Calculated properties

In-Fe-Ru-Ga compound In2FeRuGa2 [#38]
functional: r²SCAN
remark: doubtful: it includes the strain energy of another functional's geometry
InRuGa–InFeGa mixing energy (Cmcm endmembers as reference): 22.93 meV per atom